YbNi2B2C (100) [No. 139], slab thickness = 5.2 Å
functional: PBEsol
near-Fermi-level density of states (DOS, window half-width ≈ 0.2 eV): 0.988 states/eV per atom

Nb5Mn [P4/mmm], (110) surface, 9.0 Å film
functional: HSE06
near-Fermi-level density of states (DOS, window half-width ≈ 0.2 eV): 0.818 states/eV per atom

TiCo2Al, (100)-oriented film, roughly 9 angstroms thick, using the ordered phase's crystallographic axes, outermost aluminum atoms replaced by gallium
functional: r2SCAN
remark: doubtful: the cells may be in different spin or electronic states, so their differences needn't come from the stated change
near-Fermi-level density of states (DOS, window half-width ≈ 0.2 eV): 0.551 states/eV per atom

HfPtNiIn, (110) film, about 9 Å thick, with Cd for the outermost In
functional: r2SCAN
near-Fermi-level density of states (DOS, window half-width ≈ 0.2 eV): 0.507 states/eV per atom

β-ThSi2 (10-11), slab thickness = 10.7 Å
functional: GAM
remark: doubtful
near-Fermi-level density of states (DOS, window half-width ≈ 0.2 eV): 0.687 states/eV per atom

Hf8Al (100) [No. 139], slab thickness = 9.4 Å
functional: r2SCAN
near-Fermi-level density of states (DOS, window half-width ≈ 0.2 eV): 1.040 states/eV per atom

Au2SnSb (11-20) [No. 166], slab thickness = 8.1 Å
functional: r²SCAN+SOC
near-Fermi-level density of states (DOS, window half-width ≈ 0.2 eV): 0.493 states/eV per atom

CoPt2Cu [No. 166]
functional: PBEsol
near-Fermi-level density of states (DOS, window half-width ≈ 0.2 eV): 0.863 states/eV per atom
avg. Fermi velocity v_F: 4.251 10⁵ m/s
near-E_F spin polarization: -56.12 %
G_H: 100.7 GPa
VRH-averaged elastic modulus E: 265.0 GPa
elastic constant C11: 412.6 GPa